DFT results

ωB97M-V//ωB97X-D3(BJ) predicts that the gas-phase dissociation ZrCl3(dmae)⁻ → ZrCl2(dmae) + Cl⁻ (dmae: 2-dimethylaminoethoxo) (remark: not checked against measurements) has a D(0 K) of 2.25 eV.